DFT results

- step Al(N(CH3)2)Cl2* → AlCl2* + N(CH3)2* on the Al/Rh-terminated RhAl(110) surface: r2SCAN+rVV10//rev-vdW-DF2 (remark: this method puts whole depositions too far uphill) ΔE_r (each adsorbed species calculated separately) 0.44 eV
- conversion of adsorbed CH2CHC(O)CHCC and adsorbed oxygen into adsorbed CHCHC(O)CHCC and adsorbed OH on Rh(211): optB88-vdW//rev-vdW-DF2 (remark: not checked against measurements) ΔE_r (each adsorbed species calculated separately) 0.00 eV
- Br-terminated Ge(100)-(2×1) (one Br per dimer atom), etch step (*Ge)2GeBr2 + HF(g) → (*Ge)GeBr2F + *GeH (HF breaking the Ge-Ge back bond; once the site has reacted with 1 Br2), A_cell = 1.28 nm²: rev-vdW-DF2//r2SCAN+rVV10 (remark: not checked against measurements; a ligand bridges two atoms, which the equation doesn't show; includes the strain of a crowded layer; other bonds change too) energy change on forming the product from the separated reactants 0.08 eV
- amorphous Al2O3 with 7.2 OH per nm², reaction Ti(NMe2)4 → TiC8H24N4(H)* (in which the surface's O-H bond parts, with what it took from the surface in brackets; Ti(NMe2)4 = tetrakis(dimethylamido)titanium), 1.11 nm² cell: rev-vdW-DF2//r2SCAN+rVV10 (remark: not checked against measurements; one patch of a glass that a learned potential made; the slab has a lower form) ΔE_rxn (separated reactants → adsorbed products) -1.87 eV
- bare Cu(111) slab, reaction Ru(tmm)(CO)3 → Ru(tmm)(CO)2* + CO* (Ru(tmm)(CO)3 = tricarbonyl(trimethylenemethane)ruthenium) at a full inhibitor layer of ethanethiol (bound by EtSH → C2H5S* + ½ H2; 6.1 per nm²), in-plane cell area 1.48 nm²: rev-vdW-DF2//r2SCAN+rVV10 (remark: not checked against measurements; a surface atom is drawn up, over an unknown barrier) ΔE_rxn (separated reactants → adsorbed products) 1.44 eV
- hydroxylated monoclinic ZrO2(-111) facet bearing 4.5 bridging OH groups per square nanometer, reaction Zr(NMe2)4 → Zr(NMe2)3* + NMe2* (Zr(NMe2)4 = tetrakis(dimethylamido)zirconium) at a full inhibitor layer of (dimethylamino)trimethylsilane (bound by SiMe3(NMe2) + H* → SiC3H9* + C2H7N; 3.0 per nm²), in-plane cell area 1.33 nm²: rev-vdW-DF2//r2SCAN+rVV10 (remark: not checked against measurements; other bonds change too) ΔE_rxn (separated reactants → adsorbed products) 1.39 eV
- the reaction CH3CH2OH* + Br* → CH3CH2O* + HBr* on Mo(110): optB88-vdW//rev-vdW-DF2 (remark: not checked against measurements) ΔE_r (each adsorbed species calculated separately) 0.93 eV
- reaction TiCl4* + AlCl2* → AlCl3* + TiCl3* on the Al-terminated Al3Ti(110) surface: RPBE//rev-vdW-DF2 (remark: this method puts whole depositions too far uphill) ΔE_r (each adsorbed species calculated separately) 0.10 eV
- CH3CH2C(ad) → CH3CHC(ad) + H(ad) on β-Mo2N(001) (Mo/N-terminated): r2SCAN+rVV10//rev-vdW-DF2 (remark: not checked against measurements) ΔE_r (each adsorbed species calculated separately) -0.14 eV
- the reaction Co(CH3CH(CH2)CH3)Cl* → CoCl* + CH3CH(CH2)CH3* on Al/Co-terminated CoAl(110): r2SCAN+rVV10//rev-vdW-DF2 (remark: this method puts whole depositions too far uphill; the energy of spin polarization is rev-vdW-DF2's; the program warned about an electronic state; the slab's lower magnetic state isn't used) ΔE_r (each adsorbed species calculated separately) -0.21 eV
- Cl loss from SiH2Cl2* to form SiH2Cl* and Cl* on the Si-terminated (111) facet of C54-type TiSi2 already bearing 8.8 Br adatoms per nm², slab cell with a surface area of 1.36 nm²: rev-vdW-DF2 (remark: not checked against measurements; the surface itself rearranges; the layer rearranges into a lower form than its reference; an adsorbed state may be short-lived; the layer has a lower arrangement that the search missed; the search may have missed a lower arrangement of the layer; may include a further rebuilding of the surface; the layer is metastable) ΔE_r (each adsorbed species calculated separately) 0.63 eV
- amorphous Ta2O5 with 4.7×10¹⁴ OH/cm², reaction O-H* + Hf(NMe2)4 → O-Hf(NMe2)3* + HNMe2 (Hf(NMe2)4 = tetrakis(dimethylamido)hafnium) at a full inhibitor layer of butanethiol (bound by BuSH + OH* → C4H9S* + H2O; 3.1 per nm²), in-plane cell area 1.27 nm²: rev-vdW-DF2//r2SCAN+rVV10 (remark: not checked against measurements; one patch of a glass that a learned potential made; the slab has a lower form) ΔE_rxn (separated reactants → adsorbed products) -1.47 eV, net reaction energy with reactants and products at infinite separation -1.18 eV
- amorphous HfO2 with 6.7 OH per nm², reaction OH* + PhPO3H2 → C6H6O3P* + H2O (PhPO3H2 = phenylphosphonic acid), 1.19 nm² cell: HSE06-D3(BJ)//r2SCAN+rVV10 (remark: not checked against measurements; one patch of a glass that a learned potential made; other bonds change too) net reaction energy with reactants and products at infinite separation -0.32 eV, by-product desorption energy 2.11 eV
- GaN(0001), with three F for every four top Ga atoms, etch step *GaF2 + *N + HF(g) + HF(g) → *GaF2-F + *N-H + HF(g) (HF splitting its H-F bond over GaF2 and N, with a second HF as the proton's relay), 1.05 nm² slab cell: rev-vdW-DF2//r2SCAN+rVV10 (remark: not checked against measurements; other bonds change too; the polar slab has an unscreened field; the product isn't quite the equation's) reaction energy ΔE = E(separated products) − E(separated reactants) -0.51 eV, ΔE_rxn (separated reactants → adsorbed products, before desorption) -0.81 eV, E_des of the gaseous product 0.30 eV
- surface reaction Cu(CH3CH(CH2)NC(CH3)NCH(CH3)CH3)(ads) → Cu(ads) + CH3CH(CH2)NC(CH3)NCH(CH3)CH3(ads) on θ-CuAl2(001), Al-terminated: rev-vdW-DF2 (remark: this method puts whole depositions too far uphill; the surface itself rearranges) ΔE_r (each adsorbed species calculated separately) -0.08 eV
- Al(C2H5)2Cl(a) → Al(C2H5)2(a) + Cl(a) on the Al-terminated (110) face of Al3Ta: r2SCAN+rVV10//rev-vdW-DF2 (remark: this method puts whole depositions too far uphill) ΔE_r (each adsorbed species calculated separately) 0.58 eV
- CH3N(a) → CH3(a) + N(a) on the Si-terminated (10-12) face of NbSi2: optB88-vdW//rev-vdW-DF2 (remark: not checked against measurements; the surface itself rearranges) ΔE_r (each adsorbed species calculated separately) -0.36 eV
- the reaction CHC(O)O* + O* → CC(O)O* + OH* on Ir(211): rev-vdW-DF2 (remark: not checked against measurements) ΔE_r (each adsorbed species calculated separately) -0.19 eV
- clean strained Si(001)-(2×1), ε_∥ = −1.5%, reaction In (second layer) + Si (top layer) → In (top layer) + Si (second layer) (direct exchange between the top two layers; the two bonded atoms swap places directly, with no adatom or vacancy to help), in-plane supercell area 2.29 nm²: HSE06-D3(BJ)//r2SCAN+rVV10 (remark: not checked against measurements; its electronic state is in doubt; the surface rearranged as it relaxed) energy of reaction -0.69 eV
- the reaction Si2H6* → SiH3SiH2* + H* on Ru/Si-terminated CsCl-type RuSi(110): optB88-vdW//rev-vdW-DF2 (remark: not checked against measurements; an adsorbate has partly split; a bond is so stretched that an adsorbate may be little more than its pieces) ΔE_r (each adsorbed species calculated separately) 0.10 eV
- adsorbate-free amorphous InGaZnO4, etch step *Ga + *OH + HBr(g) → *Ga-Br + H2O(g) (HBr turning OH into H2O, with its Br going to Ga; once the site has reacted with 1 HBr), 1.16 nm² slab cell: HSE06-D3(BJ)//r2SCAN+rVV10 (remark: not checked against measurements; one patch of a glass that a learned potential made; other bonds change too) overall reaction energy at the most favorable site found, separated reactants to separated products -1.02 eV
- Pt(111) with 0.9 Cl/nm² on the terrace, etch step *Pt + *Cl → PtCl(g) (the Pt is an adatom, and takes Cl from the terrace), 1.07 nm² slab cell: rev-vdW-DF2//r2SCAN+rVV10 (remark: not checked against measurements; its electronic state is in doubt) energy of reaction to the adsorbed products, desorption energy not included -0.45 eV, E_rxn to the adsorbed product (lowest-energy configuration found) -0.68 eV
- amorphous Si2N2O with 1.7 NH2, 3.4 OH and 3.4 NH per nm², reaction N-H* + RuO4 → N-RuO3(OH)*, 1.18 nm² cell: rev-vdW-DF2//r2SCAN+rVV10 (remark: not checked against measurements; its edge-sharing tetrahedra may be unusually reactive; one patch of a glass that a learned potential made; the slab has a lower form) ΔE_rxn (separated reactants → adsorbed products) 0.38 eV
- the reaction CH2CHCH* → CHCHCH* + H* on Al/Ir-terminated IrAl(110): optB88-vdW//rev-vdW-DF2 (remark: not checked against measurements) ΔE_r (each adsorbed species calculated separately) -0.40 eV